MgIn2GeN4 [I-42m]
functional: r2SCAN+rVV10
modulus of rigidity: 69 GPa
E-modulus: 179 GPa

CaSc2Te4 [C2/m]
functional: r2SCAN
modulus of rigidity: 23 GPa
E-modulus: 56 GPa

Li3NbS4 [P-43m]
functional: r2SCAN
modulus of rigidity: 7 GPa
E-modulus: 17 GPa

Mg6FeO8 [Fm-3m]
functional: r2SCAN+U
modulus of rigidity: 112 GPa
E-modulus: 270 GPa

HfTiC2 [R-3m]
functional: r2SCAN
modulus of rigidity: 189 GPa
E-modulus: 453 GPa

CsLiBrCl [P4/nmm]
functional: r2SCAN+rVV10
modulus of rigidity: 8 GPa
E-modulus: 22 GPa

Y6MnBi2 [P-62m]
functional: r2SCAN
modulus of rigidity: 34 GPa
E-modulus: 85 GPa

CaGa2O4 [P21]
functional: r2SCAN+rVV10
modulus of rigidity: 41 GPa
E-modulus: 101 GPa